First-principles data

| Crystal | Method | Result |
|---|---|---|
| C hopping along O-Si⁴⁺-O in amorphous SiO2, model C (around 72: Si-O-Si 135° and 128°) | HSE06 | energy change in the hop 0.456 eV; migration barrier 3.05 eV |
| O–Si(IV)–O migration pathway of silicon at the interface between (110)-oriented silicon and SiO2 (model D, around site 29, 158° and 144° Si–O–Si angles) | r2SCAN (CP2K, on a learned potential's structure) | formation energy relative to the atom in crystalline Si 4.60 eV; energy change in the hop -1.33 eV |
| O/Be(1 ML)/Ni/Be(0001) system | PET-MAD (a learned potential) | O adsorption energy at 1/4 ML -5.01 eV; O adsorption energy from 1/4 to 1/2 ML -4.82 eV; O adsorption energy from 1/2 to 1 ML -2.57 eV; upright O vibration at 1/4 ML 503 cm⁻¹ |
| O on Pb(111) under +4% strain | the mean of r2SCAN and BEEF-vdW | O adsorption energy at 1/4 ML -1.47 eV; O adsorption energy from 1/4 to 1/2 ML -1.52 eV; O adsorption energy from 1/2 to 1 ML -1.52 eV; upright O vibration at 1/4 ML 232 cm⁻¹; energy of swapping the top two layers under oxygen 0.00 eV/atom |
| Ru (10-11) grain boundary with C at interstitial site 3 | PET-MAD (a learned potential) | segregation energy per defect -0.456 eV; excess volume 0.436 Å |
| hydrogen migrating across the O–Si(IV)–O unit around site 16 at a thick interface between Si(001) and SiO2 (model D, total charge +1, 131° and 139° Si–O–Si bridges) | HSE06 (CP2K, on relaxed structures) | formation energy relative to the atom in crystalline Si and a host with the same charge -1.67 eV; energy change in the hop 0.433 eV |
| oxygen on a monolayer of Cu on Pt(111) | PET-MAD (a learned potential) | O adsorption energy at 1/4 ML -3.14 eV; O adsorption energy from 1/4 to 1/2 ML -2.16 eV; O adsorption energy from 1/2 to 1 ML -0.898 eV; upright O vibration at 1/4 ML 413 cm⁻¹ |
| Pt hopping along O-Si⁴⁺-CH2(for O) at a Si(110)/SiO2 interface, model G (around 37: Si-O-Si 158° and 150°) at -0.1% strain | PET-MAD (a learned potential) | energy change in the hop -0.811 eV; migration barrier 0.431 eV |
| O2 on a monolayer of Rh on Pt(111), with oxygen at 3/4 ML | the mean of r2SCAN and BEEF-vdW | O2 dissociation barrier 0.48 eV; O2 dissociative adsorption energy -2.91 eV; work function before O2 arrives 6.63 eV |
| Ga_Ge in the amorphous layer of the a-Ti0.50(Si,Ge)0.50/Si0.5Ge0.5 contact (sample 13, site 1, neighbors: 5 Ti + 1 Ge) | PET-MAD (a learned potential, unrelaxed) | segregation energy from the bulk -0.0551 eV |
| O–Si(IV)–O hop of selenium around site 16 (∠Si–O–Si = 124° and 129°) in model B of amorphous SiO2 at an applied strain of -2.1% | PET-MAD (a learned potential) | energy change in the hop -0.484 eV; migration barrier 0 eV |
| Σ = 5 (310) tungsten grain boundary with sulfur segregated to the tight substitutional site | PET-MAD (a learned potential) | segregation energy per defect -3.14 eV; excess volume 1.03 Å |
| Sb-on-Si defect in atomic layer 4 (site 1, next to 4 Si atoms) of the Si/amorphous Zr0.50Si0.50 junction, sample 2 | a tunnelling model on r2SCAN (VASP, unrelaxed) | log10 of the contact resistivity in Ω cm² -9.50 |
| As for Si in plane 3 (site 2, with 2 Ge and 2 Si as neighbours) at a contact of amorphous Ti0.50(Si,Ge)0.50 on Si0.5Ge0.5, sample 12 | HSE06+SOC | segregation energy from the bulk -0.786 eV; shift of the electron barrier -0.924 eV |
| H diffusion hop along the P_O–Si⁴⁺–O path in a-SiO2 (model E, around site 31, ∠Si–O–Si = 120° and 120°) | PET-MAD (a learned potential) | energy change in the hop 1.81 eV; migration barrier 2.06 eV |
| Ru (10-11) grain boundary with O at interstitial site 2 | LDA (SIESTA, on a learned potential's structure, single-ζ) | specific resistance 0.5347 fΩ m² |
| Cu Σ9(114) GB with interstitial O at site 1 | PET-MAD (a learned potential) | segregation energy per defect -0.628 eV; boundary energy 0.313 J/m²; excess volume 0.480 Å |
| In_Si defect coordinated to 1 Ti and 4 Si at site 4 in plane 3 of Si/a-Ti0.50Si0.50 junction sample 5 | PET-MAD (a learned potential, unrelaxed) | segregation energy from the bulk -0.749 eV |
| Al hopping along Si⁰-Si²⁺-O at a rough Si(001)/SiO2 interface (entry 8: Si-Si 2.30 Å, Si-O-Si 132°) at +2.0% strain with charge +2 | PET-MAD (a learned potential) | energy change in the hop -0.940 eV; migration barrier 0.583 eV |
| Σ9(114) interface in a bicrystal of copper | PET-MAD (a learned potential) | excess volume 0.160 Å |
| Sb for Si in plane 3 (site 4, with 4 Si as neighbours) at a contact of amorphous Ti0.50Si0.50 on Si, sample 14 | r2SCAN (VASP, relaxed) | segregation energy from the bulk -0.727 eV; shift of the electron barrier -0.0907 eV; volume added by the dopant 10.0 Å³ |
| +4%-strained Ru/Os/Pd(111) surface (one Ru layer) with adsorbed oxygen | BEEF-vdW (VASP) | O adsorption energy at 1/4 ML -2.97 eV; O adsorption energy from 1/4 to 1/2 ML -2.29 eV; O adsorption energy from 1/2 to 1 ML -1.86 eV |
| O on Hf(0001) under -2.5% strain | the mean of r2SCAN and BEEF-vdW | O adsorption energy at 1/4 ML -6.14 eV; O adsorption energy from 1/4 to 1/2 ML -5.91 eV; O adsorption energy from 1/2 to 1 ML -5.15 eV; change in work function at 1/4 ML -0.26 eV; upright O vibration at 1/4 ML 444 cm⁻¹; energy of swapping the top two layers under oxygen 0.00 eV/atom |
| substitutional In at Ge site 11, coordinated by 4 Ti, 2 Ge and 1 Si, on the film side of the a-Ti0.50(Si,Ge)0.50/Si0.5Ge0.5 interface (wide sample 4) | r²SCAN | volume added by the dopant 6.16 Å³; energy left once the dopant is taken out 0.00099 eV; volume change left once the dopant is taken out, in size 0.21 Å³ |
| O/Rh/Rh/Ru(0001) | the mean of r2SCAN and BEEF-vdW | O adsorption energy at 1/4 ML -2.11 eV; O adsorption energy from 1/4 to 1/2 ML -1.36 eV; O adsorption energy from 1/2 to 1 ML -0.674 eV; change in work function at 1/4 ML 0.43 eV; upright O vibration at 1/4 ML 483 cm⁻¹; energy of swapping the top two layers under oxygen 0.00 eV/atom |
| Sb-on-Si defect in atomic layer 1 (site 1, next to 4 Si atoms) of the Si/amorphous Pt0.50Si0.50 junction, sample 1 | a tunnelling model on r2SCAN (VASP, relaxed) | log10 of the contact resistivity in Ω cm² -9.10 |
| O hopping along Ge(for Si⁴⁺)-CH2(for O)-Si⁴⁺ in amorphous SiO2 with an oxygen vacancy (across 43: Si-O-Si 158°) | HSE06 (CP2K, on relaxed structures, test path: True) | energy change in the hop -0.767 eV; migration barrier 2.32 eV |
| S_Si defect coordinated to 1 Hf and 4 Si at site 3 in plane 1 of Si/a-Hf0.50Si0.50 junction sample 4 | PET-MAD (a learned potential, unrelaxed) | segregation energy from the bulk -0.85 eV |
| Sb for Si in plane 1 (site 1, with 4 Si as neighbours) at a contact of amorphous Ni0.50Si0.50 on Si, sample 3 | r²SCAN | volume added by the dopant 7.60 Å³; energy left once the dopant is taken out 0.00085 eV; volume change left once the dopant is taken out, in size 0.24 Å³ |
| Tl hopping along O-Si⁴⁺-O at a Si(001)/SiO2 interface, model A (around 30: Si-O-Si 161° and 154°) | r2SCAN (VASP, on a learned potential's structure) | energy change in the hop 0.0966 eV; migration barrier 0.437 eV |
| As for Si in plane 4 (site 2, with 4 Si as neighbours) at a contact of amorphous Co0.50Si0.50 on Si, sample 2 | r2SCAN (VASP, relaxed) | segregation energy from the bulk -0.634 eV; shift of the electron barrier -0.842 eV; volume added by the dopant 2.50 Å³ |
| oxygen on the (0001) face of ruthenium after a 4-langmuir dose of O2 at 200 K | the mean of r2SCAN and BEEF-vdW | adsorption energy of the last O atoms -1.92 eV; mean O adsorption energy -2.42 eV |